Computed values

According to DFT-HSE06, interstitial iron diffusion in ordered Hf₀.₅Zr₀.₅O₂ in Pc (an ordered alloy, path: the lowest for long-range travel along one line, charge 0) (remark: a rival form or path lies close; the supercell may bias an open shell's anisotropy; not checked against measurements) has a dE_m/dε for in-plane biaxial strain, (001) plane (ε > 0 in tension) of -101 meV/% and a strain derivative of the migration barrier for uniaxial stress along [100] (tensile strain positive) of -57 meV/%.
At the DFT-HSE06 level, interstitial copper diffusion in β-Ga₂O₃ in C2/m (path: the lowest for long-range travel along one line, charge +2) (remark: a rival form or path lies close; the supercell may bias an open shell's anisotropy; not checked against measurements) shows a dE_m/dε for in-plane biaxial strain, (001) plane (ε > 0 in tension) of -99 meV/% and a strain derivative of the migration barrier for uniaxial stress along [100] (tensile strain positive) of -29 meV/%.
According to DFT-HSE06, V migration by the interstitial mechanism in HfO2 in Pca21 (path: the lowest for long-range travel along one line, charge +2) (remark: depends on the cell's size; the supercell may bias an open shell's anisotropy; not checked against measurements) has a dE_m/dε for in-plane biaxial strain, (001) plane (ε > 0 in tension) of 49 meV/% and a strain derivative of the migration barrier for uniaxial stress along [100] (tensile strain positive) of 35 meV/%.
At the DD-r2SCAN level, silicon-vacancy-assisted migration of silicon-site arsenic in 4H-SiC (path: the lowest for long-range travel within one plane, charge -2) (remark: a rival form or path lies close; the supercell may bias an open shell's anisotropy; not checked against measurements) shows a dE_m/dε for in-plane biaxial strain, (001) plane (ε > 0 in tension) of -13 meV/%, a min. dE_m/dε over orientations (uniaxial stress ∥ [100], tensile ε > 0) of -41 meV/% and a highest change in migration barrier per unit tensile strain over all orientations, uniaxial stress along [100] of 61 meV/%.